Relaxed structures from a DFT study of interstitial H near the interface of pseudomorphic Ge on Si(001)

They can include metastable forms and reference structures, such as a clean host or a free molecule. Learned potentials proposed many of the starting structures, and made any amorphous part.

A periodic cell (Ge120HSi120, net moment 1 μB), relaxed in HSE06:
241
Lattice="12.174 0 0 0 12.174 0 0 0 33.8162" pbc="T T T"
Ge 7.908 0.609 0.704
Ge 11.559 1.825 0.702
Ge 3.038 3.043 0.703
Ge 6.689 4.261 0.705
Ge 10.341 5.476 0.704
Ge 1.822 6.695 0.703
Ge 5.474 7.914 0.704
Ge 9.126 9.128 0.702
Ge 0.602 10.348 0.701
Ge 4.256 11.565 0.703
Ge 12.169 0 2.167
Ge 3.648 1.218 2.168
Ge 7.3 2.435 2.17
Ge 10.952 3.651 2.169
Ge 2.431 4.87 2.169
Ge 6.082 6.088 2.169
Ge 9.736 7.303 2.169
Ge 1.213 8.522 2.167
Ge 4.866 9.74 2.169
Ge 8.517 10.955 2.167
Ge 1.822 0.609 3.627
Ge 5.474 1.826 3.628
Ge 9.127 3.043 3.629
Ge 0.605 4.261 3.627
Ge 4.257 5.479 3.629
Ge 7.909 6.696 3.628
Ge 11.562 7.913 3.628
Ge 3.039 9.131 3.627
Ge 6.692 10.348 3.628
Ge 10.344 11.565 3.627
Ge 6.084 0.001 5.09
Ge 9.736 1.217 5.09
Ge 1.215 2.435 5.09
Ge 4.867 3.653 5.091
Ge 8.52 4.87 5.091
Ge 12.172 6.087 5.09
Ge 3.649 7.305 5.09
Ge 7.302 8.522 5.09
Ge 10.954 9.739 5.09
Ge 2.432 10.957 5.09
Ge 7.911 0.609 6.551
Ge 11.563 1.826 6.551
Ge 3.041 3.044 6.551
Ge 6.694 4.261 6.551
Ge 10.346 5.479 6.551
Ge 1.824 6.696 6.551
Ge 5.476 7.914 6.551
Ge 9.128 9.131 6.551
Ge 0.606 10.348 6.551
Ge 4.258 11.566 6.551
Ge -0.001 0.001 8.014
Ge 3.651 1.218 8.013
Ge 7.304 2.436 8.014
Ge 10.956 3.653 8.013
Ge 2.434 4.87 8.014
Ge 6.086 6.088 8.014
Ge 9.738 7.305 8.014
Ge 1.216 8.523 8.013
Ge 4.868 9.74 8.014
Ge 8.52 10.957 8.014
Ge 1.825 0.61 9.475
Ge 5.478 1.827 9.475
Ge 9.13 3.045 9.475
Ge 0.608 4.261 9.475
Ge 4.261 5.479 9.475
Ge 7.912 6.697 9.475
Ge 11.565 7.914 9.475
Ge 3.042 9.132 9.475
Ge 6.695 10.349 9.475
Ge 10.347 11.566 9.474
Ge 6.088 0.002 10.937
Ge 9.74 1.219 10.937
Ge 1.218 2.436 10.938
Ge 4.871 3.653 10.938
Ge 8.523 4.871 10.938
Ge 0.001 6.088 10.937
Ge 3.652 7.306 10.937
Ge 7.305 8.523 10.937
Ge 10.957 9.741 10.937
Ge 2.435 10.958 10.937
Ge 7.914 0.611 12.398
Ge 11.566 1.827 12.398
Ge 3.045 3.045 12.399
Ge 6.697 4.262 12.399
Ge 10.349 5.48 12.399
Ge 1.827 6.696 12.398
Ge 5.478 7.915 12.398
Ge 9.131 9.132 12.398
Ge 0.609 10.35 12.398
Ge 4.262 11.567 12.398
Ge 0.002 0.002 13.861
Ge 3.654 1.219 13.862
Ge 7.307 2.437 13.862
Ge 10.958 3.653 13.86
Ge 2.437 4.871 13.861
Ge 6.088 6.089 13.86
Ge 9.742 7.307 13.861
Ge 1.22 8.524 13.86
Ge 4.872 9.742 13.861
Ge 8.524 10.959 13.86
Ge 1.829 0.61 15.322
Ge 5.481 1.828 15.321
Ge 9.134 3.045 15.323
Ge 0.61 4.26 15.319
Ge 4.264 5.48 15.321
Ge 7.915 6.698 15.318
Ge 11.569 7.916 15.32
Ge 3.046 9.133 15.319
Ge 6.699 10.351 15.32
Ge 10.35 11.567 15.32
Ge 6.091 0.003 16.787
Ge 9.745 1.219 16.788
Ge 1.221 2.437 16.787
Ge 4.873 3.654 16.787
Ge 8.523 4.874 16.784
Ge 0.001 6.087 16.782
Ge 3.655 7.307 16.784
Ge 7.31 8.525 16.783
Ge 10.963 9.743 16.786
Ge 2.439 10.958 16.787
Si 7.918 0.611 18.192
Si 11.571 1.827 18.194
Si 3.047 3.046 18.191
Si 6.7 4.263 18.191
Si 10.348 5.483 18.187
Si 1.828 6.696 18.184
Si 5.484 7.918 18.185
Si 9.137 9.133 18.188
Si 0.614 10.353 18.194
Si 4.266 11.567 18.191
Si 3.655 1.219 19.543
Si 7.31 2.437 19.546
Si 10.955 3.658 19.538
Si 2.435 4.873 19.54
Si 6.092 6.093 19.538
Si 9.744 7.309 19.544
Si 1.218 8.519 19.538
Si 4.873 9.739 19.541
Si 8.532 10.958 19.541
Si 0.012 0.005 19.553
Si 1.84 0.615 20.915
Si 5.482 1.827 20.901
Si 9.137 3.045 20.904
Si 0.604 4.268 20.893
Si 4.264 5.486 20.892
Si 7.917 6.697 20.9
Si 11.569 7.92 20.904
Si 3.043 9.126 20.892
Si 6.706 10.343 20.893
Si 10.356 11.569 20.905
Si 6.114 -0.001 22.248
Si 4.888 3.667 22.247
Si 9.757 1.223 22.265
Si 1.228 2.456 22.259
Si 8.53 4.873 22.258
Si 0.002 6.091 22.256
Si 3.655 7.306 22.255
Si 7.311 8.522 22.258
Si 10.968 9.747 22.265
Si 2.455 10.949 22.258
Si 7.927 0.609 23.615
Si 11.583 1.832 23.625
Si 3.051 3.107 23.595
Si 6.705 4.263 23.614
Si 10.353 5.483 23.616
Si 1.825 6.709 23.613
Si 5.484 7.904 23.612
Si 9.136 9.133 23.616
Si 0.622 10.362 23.624
Si 4.305 11.52 23.594
H 2.252 0.742 23.927
Si 3.528 1.178 24.883
Si 12.171 0.004 24.994
Si 7.29 2.427 24.967
Si 10.949 3.653 24.974
Si 2.431 4.895 24.982
Si 6.088 6.082 24.973
Si 9.739 7.306 24.974
Si 1.213 8.529 24.975
Si 4.88 9.719 24.982
Si 8.515 10.953 24.975
Si 5.452 1.817 26.311
Si 9.118 3.04 26.33
Si 0.602 4.262 26.332
Si 4.26 5.485 26.335
Si 7.912 6.696 26.33
Si 11.563 7.915 26.333
Si 3.04 9.13 26.332
Si 6.696 10.341 26.335
Si 10.335 11.561 26.331
Si 1.794 0.6 26.39
Si 9.728 1.215 27.687
Si 1.205 2.448 27.71
Si 4.854 3.644 27.677
Si 8.514 4.867 27.687
Si 12.169 6.087 27.69
Si 3.649 7.308 27.694
Si 7.303 8.518 27.693
Si 10.949 9.738 27.691
Si 2.433 10.943 27.711
Si 6.069 12.172 27.677
Si 7.898 0.611 29.039
Si 6.685 4.254 29.037
Si 10.341 5.477 29.045
Si 1.821 6.695 29.048
Si 5.475 7.913 29.049
Si 9.127 9.128 29.05
Si 11.549 1.827 29.052
Si 3.039 3.047 29.053
Si 0.598 10.341 29.054
Si 4.259 11.562 29.054
Si 12.166 0 30.405
Si 3.646 1.217 30.405
Si 7.294 2.433 30.401
Si 10.945 3.654 30.408
Si 2.43 4.872 30.408
Si 6.079 6.081 30.399
Si 9.733 7.301 30.406
Si 1.21 8.517 30.409
Si 4.868 9.737 30.409
Si 8.512 10.958 30.399
Si 1.819 0.608 31.762
Si 5.471 1.826 31.763
Si 9.12 3.043 31.762
Si 0.602 4.26 31.762
Si 4.256 5.479 31.764
Si 7.905 6.691 31.759
Si 11.558 7.909 31.765
Si 3.038 9.13 31.763
Si 6.693 10.347 31.765
Si 10.338 11.565 31.759
Si 6.082 0 33.115
Si 9.732 1.217 33.114
Si 1.212 2.434 33.114
Si 4.864 3.652 33.116
Si 8.514 4.869 33.116
Si 12.168 6.084 33.117
Si 3.648 7.305 33.116
Si 7.3 8.519 33.114
Si 10.949 9.739 33.113
Si 2.429 10.956 33.114

A periodic cell (Ge240HSi240, charge +1), relaxed in HSE06:
481
Lattice="12.174 12.174 0 -12.174 12.174 0 0 0 33.8162" pbc="T T T"
Ge -0.61 1.829 0.707
Ge 3.044 3.046 0.706
Ge -1.828 5.482 0.707
Ge 1.826 6.699 0.707
Ge -6.697 7.915 0.706
Ge 5.479 7.918 0.708
Ge -3.044 9.133 0.705
Ge 9.129 9.132 0.706
Ge 0.608 10.35 0.704
Ge -7.913 11.567 0.706
Ge 4.26 11.567 0.706
Ge -4.261 12.785 0.705
Ge 7.911 12.784 0.707
Ge -0.61 14.002 0.704
Ge 3.039 15.22 0.708
Ge -5.478 16.437 0.705
Ge 6.693 16.438 0.707
Ge -1.828 17.654 0.705
Ge 1.824 18.872 0.707
Ge 0.608 22.524 0.708
Ge -0.001 0.003 2.171
Ge -1.219 3.655 2.171
Ge 2.434 4.872 2.17
Ge -6.089 6.089 2.171
Ge 6.086 6.089 2.169
Ge -2.436 7.308 2.171
Ge 1.216 8.525 2.17
Ge -7.305 9.741 2.171
Ge 4.869 9.743 2.172
Ge -3.653 10.959 2.17
Ge 8.52 10.958 2.17
Ge -0.001 12.176 2.169
Ge -8.522 13.393 2.17
Ge 3.651 13.393 2.17
Ge -4.87 14.611 2.17
Ge 7.303 14.611 2.171
Ge -1.218 15.827 2.17
Ge 2.432 17.046 2.172
Ge -2.436 19.479 2.17
Ge 1.216 20.697 2.171
Ge -3.045 3.045 3.63
Ge 0.608 4.263 3.63
Ge 4.26 5.48 3.63
Ge -4.262 6.698 3.63
Ge -0.609 7.915 3.63
Ge -9.131 9.132 3.63
Ge 3.043 9.132 3.63
Ge -5.479 10.35 3.63
Ge 6.695 10.35 3.631
Ge -1.826 11.567 3.629
Ge 10.347 11.567 3.63
Ge -10.349 12.785 3.63
Ge 1.825 12.784 3.629
Ge -6.696 14.002 3.629
Ge 5.477 14.001 3.63
Ge -3.044 15.219 3.629
Ge 0.606 16.437 3.631
Ge 4.259 17.654 3.63
Ge -4.262 18.871 3.63
Ge -0.61 20.088 3.63
Ge 1.217 2.437 5.091
Ge -3.653 4.871 5.091
Ge -0.001 6.089 5.09
Ge 3.651 7.306 5.09
Ge -4.871 8.523 5.091
Ge 7.303 8.523 5.091
Ge -1.218 9.741 5.091
Ge -9.74 10.958 5.09
Ge 2.434 10.958 5.09
Ge -6.088 12.176 5.09
Ge 6.086 12.176 5.091
Ge -2.435 13.392 5.09
Ge 9.738 13.393 5.091
Ge 1.216 14.61 5.09
Ge -7.305 15.828 5.09
Ge 4.869 15.827 5.091
Ge -3.653 17.045 5.09
Ge -0.002 18.262 5.091
Ge 3.651 19.479 5.091
Ge -1.219 21.914 5.091
Ge -0.609 1.827 6.551
Ge 3.044 3.044 6.551
Ge -1.827 5.479 6.552
Ge 1.825 6.697 6.552
Ge -6.697 7.914 6.551
Ge 5.477 7.914 6.552
Ge -3.044 9.131 6.551
Ge 9.129 9.131 6.552
Ge 0.608 10.349 6.552
Ge -7.914 11.566 6.552
Ge 4.26 11.566 6.551
Ge -4.261 12.783 6.551
Ge 7.912 12.784 6.552
Ge -0.609 14 6.551
Ge 3.042 15.218 6.552
Ge -5.479 16.436 6.551
Ge 6.695 16.436 6.552
Ge -1.827 17.653 6.552
Ge 1.825 18.87 6.552
Ge 0.608 22.523 6.552
Ge -0.001 0.001 8.013
Ge -1.218 3.653 8.013
Ge 2.435 4.87 8.012
Ge -6.087 6.088 8.012
Ge 6.086 6.088 8.013
Ge -2.435 7.305 8.013
Ge 1.217 8.523 8.013
Ge -7.305 9.739 8.012
Ge 4.868 9.74 8.013
Ge -3.653 10.957 8.013
Ge 8.521 10.957 8.013
Ge -0.001 12.174 8.012
Ge -8.522 13.392 8.012
Ge 3.651 13.392 8.012
Ge -4.87 14.609 8.012
Ge 7.304 14.61 8.013
Ge -1.218 15.827 8.012
Ge 2.434 17.044 8.013
Ge -2.436 19.479 8.013
Ge 1.217 20.696 8.013
Ge -3.044 3.044 9.474
Ge 0.609 4.261 9.473
Ge 4.26 5.479 9.474
Ge -4.261 6.696 9.474
Ge -0.609 7.914 9.475
Ge -9.131 9.13 9.474
Ge 3.042 9.131 9.475
Ge -5.479 10.347 9.473
Ge 6.695 10.348 9.474
Ge -1.827 11.565 9.474
Ge 10.347 11.565 9.474
Ge -10.348 12.783 9.474
Ge 1.825 12.782 9.474
Ge -6.696 14.001 9.474
Ge 5.478 14 9.473
Ge -3.044 15.217 9.474
Ge 0.608 16.434 9.474
Ge 4.261 17.652 9.473
Ge -4.262 18.87 9.474
Ge -0.61 20.087 9.474
Ge 1.217 2.435 10.935
Ge -3.652 4.869 10.934
Ge 0.001 6.087 10.934
Ge 3.651 7.305 10.935
Ge -4.87 8.522 10.934
Ge 7.303 8.522 10.935
Ge -1.218 9.74 10.936
Ge -9.739 10.957 10.934
Ge 2.433 10.957 10.936
Ge -6.088 12.173 10.934
Ge 6.086 12.174 10.935
Ge -2.435 13.391 10.934
Ge 9.738 13.391 10.935
Ge 1.217 14.608 10.935
Ge -7.305 15.827 10.935
Ge 4.869 15.826 10.934
Ge -3.653 17.043 10.935
Ge -0.001 18.261 10.935
Ge 3.652 19.478 10.934
Ge -1.218 21.913 10.935
Ge -0.609 1.826 12.396
Ge 3.043 3.044 12.397
Ge -1.825 5.477 12.394
Ge 1.825 6.696 12.397
Ge -6.696 7.912 12.396
Ge 5.477 7.912 12.397
Ge -3.044 9.13 12.397
Ge 9.13 9.13 12.396
Ge 0.608 10.348 12.398
Ge -7.913 11.565 12.396
Ge 4.26 11.565 12.397
Ge -4.262 12.78 12.394
Ge 7.912 12.782 12.396
Ge -0.609 13.998 12.396
Ge 3.044 15.215 12.395
Ge -5.479 16.435 12.397
Ge 6.696 16.434 12.395
Ge -1.827 17.651 12.396
Ge 1.826 18.868 12.395
Ge 0.609 22.521 12.395
Ge -0.001 -0.001 13.855
Ge -1.217 3.652 13.857
Ge 2.435 4.87 13.858
Ge -6.086 6.085 13.856
Ge 6.086 6.087 13.858
Ge -2.432 7.303 13.854
Ge 1.217 8.522 13.859
Ge -7.304 9.739 13.856
Ge 4.868 9.738 13.858
Ge -3.653 10.956 13.857
Ge 8.52 10.956 13.857
Ge -0.001 12.174 13.859
Ge -8.522 13.391 13.857
Ge 3.652 13.39 13.858
Ge -4.871 14.606 13.854
Ge 7.303 14.608 13.857
Ge -1.219 15.824 13.856
Ge 2.435 17.041 13.855
Ge -2.437 19.477 13.857
Ge 1.217 20.694 13.856
Ge -3.044 3.043 15.316
Ge 0.608 4.261 15.317
Ge 4.26 5.478 15.319
Ge -4.256 6.691 15.312
Ge -0.609 7.912 15.318
Ge -9.13 9.127 15.315
Ge 3.043 9.13 15.319
Ge -5.478 10.347 15.317
Ge 6.695 10.347 15.317
Ge -1.827 11.563 15.318
Ge 10.348 11.564 15.315
Ge -10.349 12.782 15.315
Ge 1.826 12.781 15.319
Ge -6.696 14 15.317
Ge 5.478 13.998 15.318
Ge -3.045 15.21 15.313
Ge 0.609 16.43 15.314
Ge 4.263 17.647 15.314
Ge -4.262 18.868 15.318
Ge -0.609 20.083 15.315
Ge 1.217 2.434 16.78
Ge -3.651 4.867 16.781
Ge 0 6.086 16.783
Ge 3.651 7.304 16.784
Ge -4.861 8.518 16.774
Ge 7.301 8.521 16.783
Ge -1.217 9.738 16.783
Ge -9.737 10.955 16.778
Ge 2.435 10.955 16.784
Ge -6.086 12.174 16.782
Ge 6.085 12.172 16.783
Ge -2.436 13.389 16.783
Ge 9.738 13.389 16.779
Ge 1.217 14.606 16.783
Ge -7.304 15.825 16.783
Ge 4.87 15.823 16.782
Ge -3.658 17.035 16.775
Ge -0.002 18.255 16.777
Ge 3.655 19.474 16.777
Ge -1.219 21.909 16.778
Si -0.611 1.829 18.182
Si 3.042 3.044 18.186
Si -1.826 5.478 18.187
Si 1.825 6.696 18.188
Si -6.685 7.903 18.174
Si 5.477 7.913 18.189
Si -3.043 9.13 18.188
Si 9.13 9.129 18.185
Si 0.609 10.346 18.188
Si -7.914 11.564 18.185
Si 4.261 11.564 18.189
Si -4.261 12.781 18.189
Si 7.913 12.782 18.186
Si -0.609 13.995 18.186
Si 3.044 15.214 18.187
Si -5.48 16.433 18.189
Si 6.697 16.431 18.185
Si -1.829 17.636 18.175
Si 1.829 18.86 18.178
Si 0.609 22.518 18.179
Si -1.218 3.651 19.54
Si 2.435 4.87 19.54
Si -6.083 6.083 19.537
Si 6.085 6.087 19.541
Si -2.433 7.304 19.541
Si 1.218 8.521 19.541
Si -7.283 9.732 19.518
Si 4.868 9.738 19.541
Si -3.65 10.956 19.541
Si 8.518 10.955 19.539
Si 0 12.171 19.54
Si 12.173 12.172 19.527
Si -8.52 13.392 19.539
Si 3.651 13.389 19.541
Si -4.87 14.607 19.541
Si 7.303 14.606 19.539
Si -1.22 15.819 19.538
Si 2.435 17.039 19.539
Si -2.449 19.459 19.519
Si 1.219 20.688 19.524
Si -3.045 3.045 20.897
Si 0.607 4.264 20.897
Si 4.259 5.479 20.9
Si -4.26 6.695 20.897
Si -0.609 7.914 20.899
Si 3.042 9.13 20.9
Si -5.476 10.346 20.899
Si 6.694 10.347 20.9
Si -1.825 11.565 20.9
Si 10.351 11.574 20.888
Si -10.357 12.787 20.888
Si 1.825 12.778 20.898
Si -6.697 14.001 20.901
Si 5.478 13.998 20.897
Si -3.044 15.214 20.899
Si 0.609 16.422 20.893
Si 4.266 17.642 20.893
Si -4.263 18.866 20.9
Si -0.611 20.044 20.862
Si 3.07 21.272 20.862
Si -9.671 10.952 22.195
Si -1.27 21.868 22.195
Si 1.23 2.441 22.258
Si -3.655 4.871 22.258
Si 0.001 6.091 22.258
Si 3.651 7.305 22.257
Si -4.866 8.521 22.256
Si 7.3 8.52 22.256
Si -1.217 9.74 22.258
Si 2.433 10.954 22.258
Si -6.084 12.175 22.256
Si 6.081 12.172 22.256
Si -2.435 13.39 22.257
Si 9.723 13.388 22.258
Si 1.216 14.601 22.257
Si -7.301 15.829 22.256
Si 4.871 15.821 22.257
Si -3.654 17.04 22.256
Si -0.003 18.243 22.253
Si 3.664 19.466 22.253
Si 0.713 22.207 23.381
Si -0.638 1.912 23.591
Si 3.047 3.057 23.618
Si -1.836 5.509 23.612
Si 1.825 6.701 23.616
Si -6.69 7.909 23.613
Si 5.476 7.911 23.617
Si -3.045 9.14 23.615
Si 0.608 10.349 23.616
Si -7.902 11.562 23.626
Si 4.259 11.56 23.616
Si -4.261 12.786 23.617
Si 7.9 12.789 23.617
Si -0.61 13.997 23.616
Si 3.047 15.2 23.612
Si -5.478 16.436 23.617
Si 6.694 16.436 23.615
Si -1.828 17.644 23.614
Si 1.843 18.818 23.6
Si -3.051 21.294 23.626
H 0.303 23.435 24.295
Si -1.236 3.705 24.992
Si 2.435 4.879 24.977
Si -6.087 6.086 24.976
Si 6.085 6.087 24.974
Si -2.44 7.323 24.979
Si 1.217 8.525 24.975
Si -7.293 9.733 24.974
Si 4.867 9.737 24.974
Si -3.652 10.963 24.974
Si 8.509 10.961 24.965
Si -0.001 12.174 24.974
Si -8.516 13.403 24.965
Si 3.652 13.382 24.976
Si -4.869 14.611 24.974
Si 7.297 14.614 24.978
Si -1.218 15.822 24.975
Si 2.443 17.014 24.979
Si -2.44 19.466 24.973
Si 1.245 20.611 25
Si -0.106 0.315 25.209
Si -3.057 3.057 26.338
Si 0.61 4.28 26.338
Si 4.261 5.483 26.335
Si -4.264 6.702 26.334
Si -0.61 7.921 26.334
Si -9.116 9.135 26.333
Si 3.042 9.132 26.334
Si 6.691 10.347 26.335
Si -5.474 10.351 26.335
Si -1.826 11.568 26.333
Si 1.824 12.783 26.333
Si -6.693 14.003 26.335
Si 5.473 14.002 26.335
Si -3.045 15.217 26.334
Si 0.606 16.432 26.333
Si 4.262 17.652 26.333
Si -4.266 18.868 26.335
Si -0.623 20.081 26.333
Si 10.279 11.572 26.396
Si -10.297 12.829 26.396
Si 1.218 2.478 27.729
Si -3.659 4.881 27.698
Si -0.002 6.101 27.698
Si 3.652 7.308 27.692
Si -4.87 8.525 27.694
Si 7.303 8.522 27.69
Si -1.218 9.745 27.693
Si -9.743 10.949 27.703
Si 2.432 10.958 27.691
Si -6.087 12.175 27.691
Si 6.082 12.177 27.692
Si -2.435 13.393 27.691
Si 9.711 13.425 27.729
Si 1.216 14.608 27.692
Si -7.304 15.831 27.691
Si 4.867 15.828 27.694
Si -3.652 17.043 27.691
Si 0 18.259 27.694
Si 3.652 19.477 27.694
Si -1.21 21.91 27.703
Si 5.477 7.916 29.05
Si -3.044 9.133 29.05
Si 0.607 10.352 29.05
Si 4.257 11.566 29.049
Si -4.261 12.784 29.049
Si -0.61 14.001 29.049
Si 3.04 15.219 29.05
Si -5.478 16.436 29.049
Si -1.828 17.653 29.05
Si -0.612 1.835 29.065
Si 3.056 3.063 29.071
Si -1.828 5.484 29.051
Si 1.827 6.704 29.052
Si -6.696 7.917 29.051
Si 9.126 9.13 29.051
Si -7.91 11.568 29.051
Si 7.89 12.79 29.071
Si 6.69 16.44 29.053
Si 1.825 18.872 29.05
Si 0.607 22.525 29.063
Si -0.002 0.005 30.415
Si -1.221 3.663 30.416
Si 2.436 4.886 30.419
Si -6.091 6.091 30.41
Si 6.087 6.089 30.405
Si -2.437 7.309 30.409
Si 1.216 8.528 30.408
Si -7.306 9.741 30.409
Si 4.869 9.742 30.406
Si -3.653 10.958 30.406
Si 8.521 10.959 30.41
Si -0.001 12.176 30.407
Si -8.523 13.394 30.41
Si 3.65 13.393 30.406
Si -4.87 14.61 30.406
Si 7.293 14.62 30.42
Si -1.218 15.827 30.407
Si 2.433 17.045 30.407
Si -2.434 19.479 30.408
Si 1.218 20.694 30.412
Si -3.048 3.048 31.771
Si 0.609 4.267 31.771
Si 4.265 5.487 31.772
Si -4.263 6.699 31.765
Si -0.61 7.916 31.765
Si -9.131 9.133 31.768
Si 3.043 9.134 31.765
Si 6.694 10.349 31.766
Si -5.479 10.351 31.765
Si -1.827 11.568 31.764
Si 10.345 11.568 31.769
Si -10.347 12.787 31.769
Si 1.824 12.785 31.765
Si -6.695 14.002 31.765
Si 5.469 14.004 31.772
Si -3.044 15.219 31.764
Si 0.607 16.437 31.765
Si 4.258 17.655 31.766
Si -4.262 18.871 31.765
Si -0.611 20.089 31.767
Si 1.216 2.439 33.12
Si -3.655 4.875 33.121
Si -0.002 6.093 33.12
Si 3.653 7.311 33.121
Si -4.871 8.524 33.117
Si 7.303 8.523 33.117
Si -1.219 9.742 33.117
Si -9.74 10.959 33.12
Si 2.434 10.96 33.117
Si -6.087 12.176 33.118
Si 6.085 12.176 33.118
Si -2.435 13.393 33.116
Si 9.737 13.395 33.12
Si 1.217 14.611 33.117
Si -7.305 15.828 33.117
Si 4.864 15.831 33.122
Si -3.653 17.045 33.116
Si -0.001 18.262 33.118
Si 3.651 19.48 33.119
Si -1.218 21.915 33.12
